1. β-Si$_3$N$_4$(0001) with 6.0 NH$_2$/nm² and 6.0 NH/nm², band of the antisymmetric Si-N stretch of N bonded to Hf and two Si (one mode per cell) at the reacting site after the step N-HfCl3* + N2H4 → N-HfCl2(NHNH2)* + HCl (earlier: HfCl4 binds at N-H and loses Cl as HCl), cell area 1.5 nm²: DFT-PBEsol (remark: not checked against measurements; the product may have lower forms) infrared intensity I$_⊥$ (per cell, field perpendicular to the surface plane) 48 km/mol
2. α-cristobalite SiO$_2$(101) with a single-silanol density of 4.9 nm⁻², band of the bend of OH bonded to Si (mixed with the Si-O stretch of OH bonded to Si; the lower in wavenumber of 2 such; one mode per cell) at the reacting site before the step O-HfCl3* + NH3 → O-HfCl2(NH2)* + HCl (earlier: HfCl4 binds at O-H and loses Cl as HCl), cell area 1.6 nm²: DFT-PBEsol (remark: not checked against measurements; rough, from few k-points) infrared intensity per cell, sum of the two in-plane polarizations 11 km/mol
3. H-terminated Si(100)-(2×1) (one H per dimer atom), band of the skeletal bend at C bonded to three C and Hf (mixed with the skeletal bend at CH bonded to two C and Hf; the higher in wavenumber of 2 such; 2 modes per cell) at the reacting site after the step Si-H* + Hf(MeCp)2Me(OMe) → Si-Hf(MeCp)2(OMe)* + CH4, cell area 1.2 nm²: r2SCAN+rVV10 (remark: not checked against measurements; the product may have lower forms) infrared intensity I$_⊥$ (per cell, field perpendicular to the surface plane) 0.1 km/mol
4. bare Mo(110), band of the in-plane vibration of H bonded to three Mo (mixed with the up-and-down vibration of H bonded to three Mo; 2 modes per cell) at the reacting site before the step Me* + H* → CH4 (earlier: CH4 dissociates at a bond to H), 1.1 nm² cell: DFT-PBEsol (remark: not checked against measurements) infrared intensity I$_⊥$ (per cell, field perpendicular to the surface plane) 0.5 km/mol
5. a-InGaZnO$_4$ terminated by OH at an areal density of 6.9 nm⁻², band of the bend of OH bonded to two Zn (one mode per cell) at the reacting site before the step O-HfCl3* + H2O → O-HfCl2(OH)* + HCl (earlier: HfCl4 binds at O-H and loses Cl as HCl), cell area 1.2 nm²: r2SCAN+rVV10 (remark: not checked against measurements; one small patch, and a learned potential made the glass; other bonds also changed, which the equation doesn't show) infrared intensity I$_⊥$ (per cell, field perpendicular to the surface plane) 7.8 km/mol
6. Ru(0001), with a quarter layer of O in hcp hollows (2×2), band of the skeletal bend at N bonded to two C and two Ru (mixed with the antisymmetric Ru-N stretch of N bonded to two C and two Ru; the lower in wavenumber of 2 such; one mode per cell) at the reacting site after the step SiMe3(NMe2) → SiMe3* + NMe2*, cell area 1.0 nm²: r2SCAN+rVV10 (remark: not checked against measurements; the product may have lower forms) infrared intensity I$_⊥$ (per cell, field perpendicular to the surface plane) 0.1 km/mol
7. clean Cu(110) surface, band of the symmetric Cu-N stretch of N bonded to two C and two Cu (mixed with the motion of the slab's own bonds; one mode per cell) at the reacting site after the step SiMe3(NMe2) → SiMe3* + NMe2*, cell area 1.1 nm²: DFT-PBEsol (remark: not checked against measurements; the product may have lower forms) infrared intensity I$_⊥$ (per cell, field perpendicular to the surface plane) 0.3 km/mol